First-principles data

According to r²SCAN, LaMgAg in P6̄2m, #189 has an energy of formation of -0.27 eV per atom.